{"formula": "magnesium telluride (MgTe)", "sg": "R-3m", "case": "uniaxially strained by -2% along [11-20]", "xc": "PET-OMat-S+D3(BJ) (machine-learned potential)", "ΔE vs. the undeformed cell [meV atom⁻¹]": 1.679, "σ (uniaxial, tension positive) [GPa]": -0.794}
{"formula": "Ca2ZnC3N6", "sg": "C2/m", "case": "at 16 gigapascals", "xc": "SCAN", "calculated VBM–CBM gap [eV]": 4.07}
{"formula": "RbMgSb", "sg": "P4/nmm", "xc": "PBEsol", "harmonic average of the effective mass of holes over crystal directions [m_0]": 0.481, "GH [GPa]": 13.91, "VRH Young's modulus [GPa]": 34.53, "C11 [GPa]": 52.11, "C12 [GPa]": 7.77}
{"formula": "YNiHgSi2", "sg": "I-4m2", "xc": "HISS", "remark": "without LO-TO splitting", "highest-frequency Γ mode without LO–TO splitting [cm-1]": 485}